{"compound": "tetragonal In4GeS3", "space_group": "I4/mmm, no. 139", "system": "P = 2 GPa", "method": "r²SCAN", "relative volume variation [%]": -2.737}